Computed values

thermally activated ALD of Ir on the (211) face of iridium by dosing (buta-1,3-diene)(cyclopentadienyl)iridium and then HCOOH, doses: 10 Pa for 2 s then 100 Pa for 10 s, with 5 s purges by a mean-field microkinetic model on rev-vdW-DF2 (worse than guessing on published processes) (remark: this model missed its lab check; every site acts as a step edge in the model; the precursor already loosens a ligand as it lands; the model has no sink for the precursor's carbon, so any that stays limits growth; by-products leave only because the model's crowding weakens their binding; self-limited growth, with solid C favoured; the cycles swing, perhaps falsely, and their mean is taken) → net Ir growth per cycle (400 °C) 0.29 atoms/nm²